Fm-3m VH2(111) on P63/mmc MoSe2(0001) by r2SCAN+rVV10 (remark: this method failed a lab check: work of separation) -> work of separation 0.359 J/m²
cubic Cs (110) covered by hexagonal Zn (0001) by r2SCAN+rVV10 -> work of separation 0.726 J/m², shortest distance across 3.40 Å, contact potential 2.14 eV